Computed values

Crystal, Space group, Theory, net spin moment [μB per atom]
KNaNiH6, "F-43m, no. 216", PBE, 0.00